Formula, Space group, Method, Result
tetragonal B2 Hf2 In1 Ru5, P4/mbm, DFT-r2SCAN, electric field gradient Vzz at Hf -6.42 ×10²¹ V/m²; asymmetry parameter of the electric field gradient at Hf 0.41; magnitude of e²qQ/h at the Hf site 524 MHz; highest nuclear quadrupole resonance frequency of hafnium 110 MHz; electric field gradient Vzz at In 4.28 ×10²¹ V/m²; asymmetry parameter of the electric field gradient at In 0.00
triclinic Ag1 O8 P2 Pu1, P-1, r2SCAN+U, electric field gradient Vzz at Ag -4.85 ×10²¹ V/m²; asymmetry parameter of the electric field gradient at Ag 0.33; electric field gradient Vzz at P -2.43 ×10²¹ V/m²; asymmetry parameter of the electric field gradient at P 0.75